When a Zn atom (neighbours O at 1.91, 1.93, 1.96 and 2.03 Å; nearest metal Ga at 2.92 Å) in amorphous form of InGaZnO4 (defect-free, quenched sample 3) is calculated with LAK ΔSCF on r2SCAN geometries (remark: not checked against measurements; a learned potential made the glass), the Zn 2p chemical shift in binding energy, referenced to the average of all Zn sites in the defect-free film is -0.41 eV.